First-principles data

Q: What does PBE give for CrCoAs (P-62m) (remark: not the ground state)?
A: The electronic density of states near the Fermi level (within about 0.2 eV) is 1.008 states/eV per atom, the spin polarization P close to the Fermi level is 26.37 % and the maximum site-projected spin moment is 2.508 μB.

Q: What does PBEsol give for tetragonal Au2PdSn2Sb (gold palladium tin antimonide) (No. 115)?
A: The electronic density of states near the Fermi level (within about 0.2 eV) is 0.431 states/eV per atom.

Q: What does vdW-DF-cx give for orthorhombic CdSnHg2Se4 (cadmium tin mercury selenide) (No. 47) (remark: doubtful: the k-mesh, or the interpolation on it, may be too coarse)?
A: The electronic density of states near the Fermi level (within about 0.2 eV) is 0.190 states/eV per atom.

Task: estimate the LDA result for rock-salt ScN (Fm-3m).
Answer: electronic density of states near the Fermi level (within about 0.2 eV) 0.034 states/eV per atom

Task: estimate the LDA (VWN) result for hexagonal SiPb (No. 186) (remark: doubtful).
Answer: electronic density of states near the Fermi level (within about 0.2 eV) 0.096 states/eV per atom

Q: What does PBE+D3(BJ) give for ZrSnSe2Te2 (P2/m)?
A: The electronic density of states near the Fermi level (within about 0.2 eV) is 0.373 states/eV per atom.

Task: estimate the optB88-vdW result for cubic Fe-Li compound FeLi3 (No. 221).
Answer: electronic density of states near the Fermi level (within about 0.2 eV) 1.354 states/eV per atom, average band velocity magnitude at EF 1.847 10⁵ m/s, spin polarization P close to the Fermi level -72.27 % and maximum site-projected spin moment 2.866 μB

Task: estimate the LAK result for CoNi2Si6 (Immm) (at 2.5 GPa).
Answer: electronic density of states near the Fermi level (within about 0.2 eV) 0.117 states/eV per atom

Task: estimate the PBE result for hexagonal La-Pt compound LaPt5 (No. 191).
Answer: electronic density of states near the Fermi level (within about 0.2 eV) 0.717 states/eV per atom

Q: What does LDA give for rhombohedral HgCTe2 (No. 160)?
A: The electronic density of states near the Fermi level (within about 0.2 eV) is 0.512 states/eV per atom and the average band velocity magnitude at EF is 4.526 10⁵ m/s.

Q: What does PBEsol give for Ta2NbMoC4 (C2/m) (-0.75% biaxial strain in the (100) plane)?
A: The electronic density of states near the Fermi level (within about 0.2 eV) is 0.323 states/eV per atom, the energy relative to the unstrained structure is 2.607 meV atom⁻¹ and the half-trace of the in-plane stress tensor (compression negative) is -4.631 GPa.

Q: What does PBE give for δ′-Ti2N (I41/amd)?
A: The electronic density of states near the Fermi level (within about 0.2 eV) is 0.409 states/eV per atom.

Task: estimate the PBEsol result for tetragonal Mo2BC (No. 119) (under biaxial strain of +1% in the (001) plane).
Answer: electronic density of states near the Fermi level (within about 0.2 eV) 0.454 states/eV per atom, energy relative to the unstrained structure 2.804 meV atom⁻¹ and half-trace of the in-plane stress tensor (compression negative) 4.915 GPa

Task: estimate the PBE result for tetragonal Fe-Co-Ni compound Fe3Co2Ni (No. 123).
Answer: electronic density of states near the Fermi level (within about 0.2 eV) 1.021 states/eV per atom, spin polarization P close to the Fermi level -72.80 % and maximum site-projected spin moment 2.758 μB

Task: estimate the LDA result for orthorhombic Y-Nb-Co-Ni compound YNbCoNi (No. 38) (under an applied pressure of 6 GPa).
Answer: electronic density of states near the Fermi level (within about 0.2 eV) 0.773 states/eV per atom and average band velocity magnitude at EF 3.016 10⁵ m/s

Q: What does PBE give for cubic Ta-Ru-Ag-Al compound TaRuAgAl (No. 216)?
A: The electronic density of states near the Fermi level (within about 0.2 eV) is 0.957 states/eV per atom and the average band velocity magnitude at EF is 2.552 10⁵ m/s.

Task: estimate the WC result for Pd2Cu (Cmcm) (at 8 GPa).
Answer: electronic density of states near the Fermi level (within about 0.2 eV) 0.897 states/eV per atom

Q: What does PBE+D3(BJ) give for hexagonal BiSbTe4 (No. 187)?
A: The electronic density of states near the Fermi level (within about 0.2 eV) is 0.710 states/eV per atom.

Task: estimate the PBEsol result for rhombohedral VWC2 (vanadium tungsten carbide) (No. 166) (fixed TaWC2 cell).
Answer: electronic density of states near the Fermi level (within about 0.2 eV) 0.611 states/eV per atom and average band velocity magnitude at EF 4.979 10⁵ m/s

Task: estimate the TPSS result for Pt3TeSe5 (P3m1).
Answer: electronic density of states near the Fermi level (within about 0.2 eV) 0.315 states/eV per atom

Task: estimate the PBEsol result for Co3PdMn3 (R3).
Answer: electronic density of states near the Fermi level (within about 0.2 eV) 1.431 states/eV per atom, spin polarization P close to the Fermi level -11.98 % and maximum site-projected spin moment 0.704 μB

Q: What does optB88-vdW give for CaCu5-type YCu5 (P6/mmm) (-0.5% biaxial strain in the (0001) plane) (remark: doubtful: the average over energy may be far from the value at the Fermi level itself, and can even change the other way)?
A: The electronic density of states near the Fermi level (within about 0.2 eV) is 0.525 states/eV per atom.

Q: What does r2SCAN+D3(BJ) give for trigonal BaGeAs2 (No. 156) (fixed PbGeAs2 cell)?
A: The electronic density of states near the Fermi level (within about 0.2 eV) is 0.711 states/eV per atom and the average band velocity magnitude at EF is 2.550 10⁵ m/s.

Q: What does PBE give for rock-salt YP?
A: The electronic density of states near the Fermi level (within about 0.2 eV) is 0.106 states/eV per atom, the Voigt–Reuss–Hill shear modulus is 59.88 GPa, the Young's modulus E in the Hill approximation is 145.9 GPa, the elastic constant C11 is 201.8 GPa, the elastic constant C12 is 28.53 GPa and the elastic constant C44 is 46.60 GPa.

Q: What does PBE give for rhombohedral LiErSe2 (lithium erbium selenide) (No. 166) (+2.4% biaxial strain parallel to (0001), zero out-of-plane strain) (remark: doubtful)?
A: The electronic density of states near the Fermi level (within about 0.2 eV) is 0.784 states/eV per atom and the spin polarization P close to the Fermi level is -66.49 %.

Task: estimate the TPSS result for monoclinic MoCrSi2 (molybdenum chromium silicide) (No. 4) (under biaxial strain of -1.6% in the (100) plane).
Answer: electronic density of states near the Fermi level (within about 0.2 eV) 0.851 states/eV per atom

Task: estimate the rSCAN result for Ti2ZrMoC4 (C2/m) (-0.5% biaxial strain in the (001) plane).
Answer: electronic density of states near the Fermi level (within about 0.2 eV) 0.327 states/eV per atom

Task: estimate the LDA result for tetragonal Ti-Co-Ni compound Ti4Co5Ni (No. 123) (remark: doubtful).
Answer: electronic density of states near the Fermi level (within about 0.2 eV) 1.265 states/eV per atom and maximum site-projected spin moment 0.260 μB

Q: What does PW91 give for orthorhombic Ti-Ta-Al compound TiTaAl4 (No. 38) ([010] axis strained uniaxially by -3%)?
A: The electronic density of states near the Fermi level (within about 0.2 eV) is 0.429 states/eV per atom.

Q: What does LDA give for anatase VO2 (fixed TiO2 cell)?
A: The electronic density of states near the Fermi level (within about 0.2 eV) is 0.771 states/eV per atom, the spin polarization P close to the Fermi level is 97.29 % and the maximum site-projected spin moment is 1.029 μB.

Q: What does LDA give for cubic Nb6AlAs (niobium aluminum arsenide) (No. 200)?
A: The electronic density of states near the Fermi level (within about 0.2 eV) is 1.188 states/eV per atom.

Task: estimate the r2SCAN result for alpha-Zr (No. 194).
Answer: electronic density of states near the Fermi level (within about 0.2 eV) 0.838 states/eV per atom and average band velocity magnitude at EF 3.792 10⁵ m/s